| formula | space group | functional | result |
|---|---|---|---|
| CaLi$_{2}$Br$_{4}$ | C2/m | r2SCAN+rVV10 | minimum Li–Br interatomic distance 2.48 Å; minimum Ca–Br interatomic distance 2.88 Å |
| In$_{5}$CoCa | P4/mmm | r²SCAN | d ln μ/d ln V of the magnetic moment μ 3.54; B 57.2 GPa |
| RuZr$_{3}$ | P4/mmm | r²SCAN | bulk modulus B 123 GPa |
| ZrCe$_{2}$Ba$_{3}$As$_{6}$ | C2/m | r2SCAN+rVV10 | electron effective mass along a direction 11° from [101] 0.99 m_0; conduction-band effective mass along b 1.1 m_0; electron effective mass along a direction 14° from [10−1] 1.1 m_0 |